## Hf2VW3 in P4/mmm
r2SCAN+SOC results
density of states within about 0.2 eV of the Fermi level: 1.276 states/eV per atom

## Sc4CoZnAlGa in R3m
MVS results
density of states within about 0.2 eV of the Fermi level: 0.375 states/eV per atom
spin polarisation near the Fermi level: 4.88 %
largest spin moment on one atom: 1.765 μB

## ScRuAl5 in P4/mmm
PBEsol results
density of states within about 0.2 eV of the Fermi level: 0.371 states/eV per atom
shear modulus (Hill average): 67.84 GPa
Young's modulus (Hill average): 168.0 GPa
elastic constant C11: 206.8 GPa
elastic constant C12: 37.89 GPa
elastic constant C13: 72.29 GPa

## Co2IrNi3Ga2 in P-4m2, +1.5% biaxial strain in the (001) plane, other dimensions held
r2SCAN+rVV10 results
density of states within about 0.2 eV of the Fermi level: 0.610 states/eV per atom
spin polarisation near the Fermi level: -50.70 %
largest spin moment on one atom: 1.826 μB

## ScIr2Cd in Fm-3m
r²SCAN results
density of states within about 0.2 eV of the Fermi level: 0.459 states/eV per atom
mean Fermi velocity: 6.965 10⁵ m/s
shear modulus (Hill average): 67.39 GPa
Young's modulus (Hill average): 180.0 GPa
elastic constant C11: 228.7 GPa
elastic constant C12: 158.7 GPa

## ZrFe2In in P4/mmm
r²SCAN results
remark: doubtful: it relaxed to a cell whose proportions differ from the given one's by over 8%
density of states within about 0.2 eV of the Fermi level: 0.839 states/eV per atom
mean Fermi velocity: 2.937 10⁵ m/s
spin polarisation near the Fermi level: -29.60 %
shear modulus (Hill average): 37.14 GPa
Young's modulus (Hill average): 99.26 GPa
elastic constant C11: 133.8 GPa

## SrCaPd2Al6 in Amm2
PBEsol results
density of states within about 0.2 eV of the Fermi level: 0.429 states/eV per atom

## Ag3Pd2Sn in C2, pressure: 5 GPa
HSE06 results
density of states within about 0.2 eV of the Fermi level: 0.273 states/eV per atom

## 1T-VTe2 in P-3m1, ε_biax = +1.5% in the (0001) plane
MS0 results
density of states within about 0.2 eV of the Fermi level: 0.527 states/eV per atom
mean Fermi velocity: 3.333 10⁵ m/s
spin polarisation near the Fermi level: 61.88 %
largest spin moment on one atom: 1.570 μB

## Ti6PtAl2 in P-62m
r²SCAN results
density of states within about 0.2 eV of the Fermi level: 0.889 states/eV per atom

## infinite-layer CaFeO2 in P4/mmm
TPSS results
density of states within about 0.2 eV of the Fermi level: 0.447 states/eV per atom
mean Fermi velocity: 3.595 10⁵ m/s
spin polarisation near the Fermi level: -63.80 %
largest spin moment on one atom: 2.849 μB

## Ge3S2Te4 in P3m1, pressure: 1 GPa
LDA results
density of states within about 0.2 eV of the Fermi level: 0.615 states/eV per atom

## UPTe in I4/mmm
HSE06 results
density of states within about 0.2 eV of the Fermi level: 0.212 states/eV per atom
spin polarisation near the Fermi level: 5.02 %
largest spin moment on one atom: 1.949 μB
experiment: ordered moment = 1.4 μB (UGeTe type, for U)

## TiFe4Ir in F-43m, +2.4% [001] uniaxial strain, lateral dimensions fixed
rVV10 results
density of states within about 0.2 eV of the Fermi level: 1.230 states/eV per atom
spin polarisation near the Fermi level: -27.56 %
largest spin moment on one atom: 1.912 μB
magnetocrystalline anisotropy (positive for an easy axis): -0.022 meV/atom
magnetocrystalline anisotropy per volume (positive for an easy axis): -0.272 MJ/m³
orbital moment of the most magnetic element: 0.098 μB

## Ni3Cu2Zn3 in Immm, +3% biaxial strain in the (001) plane, other dimensions held
r²SCAN results
density of states within about 0.2 eV of the Fermi level: 0.382 states/eV per atom
energy relative to the unstrained cell: 24.00 meV/atom
mean in-plane stress, positive in tension: 10.11 GPa

## Zr3Rh4Ni in P4/mmm
LDA results
remark: doubtful: the average over energy may be far from the value at the Fermi level itself, and can even change the other way
density of states within about 0.2 eV of the Fermi level: 0.590 states/eV per atom

## MgCuAgZn6 in Cm, ε_biax = +0.75% in the (010) plane
PBEsol results
density of states within about 0.2 eV of the Fermi level: 0.268 states/eV per atom
energy relative to the unstrained cell: 0.798 meV/atom
mean in-plane stress, positive in tension: 0.976 GPa

## TiMnTe4 in C2/m, pressure: 2 GPa
MS1 results
density of states within about 0.2 eV of the Fermi level: 0.382 states/eV per atom
spin polarisation near the Fermi level: 54.89 %
largest spin moment on one atom: 3.528 μB

## WRh2Al in P4/mmm, ε_biax = -1% in the (100) plane
HSE06 results
density of states within about 0.2 eV of the Fermi level: 0.199 states/eV per atom
mean Fermi velocity: 8.888 10⁵ m/s
energy relative to the unstrained cell: 5.421 meV/atom
mean in-plane stress, positive in tension: -6.298 GPa

## Sc4AuAg2Cd in R-3m, ε_[0001] = +1%, uniaxial
SG4 results
density of states within about 0.2 eV of the Fermi level: 0.881 states/eV per atom

## TaW2N3 in R32
TM results
density of states within about 0.2 eV of the Fermi level: 0.468 states/eV per atom

## Y4Zn3In in R-3m, (11-20) biaxial strain, ε∥ = +2%, ε⊥ = 0
PBEsol results
density of states within about 0.2 eV of the Fermi level: 0.929 states/eV per atom
energy relative to the unstrained cell: 7.968 meV/atom
mean in-plane stress, positive in tension: 2.906 GPa

## SnSbO4 in I-4m2
LDA results
density of states within about 0.2 eV of the Fermi level: 0.197 states/eV per atom

## Y2BiO2 in I4/mmm, pressure: 7.5 GPa
r²SCAN results
density of states within about 0.2 eV of the Fermi level: 0.112 states/eV per atom

## ScRuCuSn in F-43m, in the ScCoCuSn lattice
HSE06 results
density of states within about 0.2 eV of the Fermi level: 0.485 states/eV per atom
mean Fermi velocity: 5.963 10⁵ m/s

## Pt2Si3 in P63/mmc
M06-SX results
density of states within about 0.2 eV of the Fermi level: 0.193 states/eV per atom

## WSbBi in I4/mmm
r2SCAN+rVV10 results
density of states within about 0.2 eV of the Fermi level: 0.411 states/eV per atom

## Au6In2Ag in C2/m
SG4 results
density of states within about 0.2 eV of the Fermi level: 0.247 states/eV per atom

## MnPd in P4/mmm
PBEsol results
remark: not the ground state; doubtful: the average over energy may be far from the value at the Fermi level itself, and can even change the other way
density of states within about 0.2 eV of the Fermi level: 0.498 states/eV per atom

## VRh2 in I4/mmm, in the CrRh2 lattice
AM05 results
density of states within about 0.2 eV of the Fermi level: 1.107 states/eV per atom
mean Fermi velocity: 4.205 10⁵ m/s

## IrCu4Ag in P3m1, ε_[11-20] = +2%, uniaxial
HSE06 results
remark: doubtful: the average over energy may be far from the value at the Fermi level itself, and can even change the other way
density of states within about 0.2 eV of the Fermi level: 0.380 states/eV per atom

## HfScIr2 in Fm-3m
OFR2 results
density of states within about 0.2 eV of the Fermi level: 0.769 states/eV per atom
mean Fermi velocity: 4.944 10⁵ m/s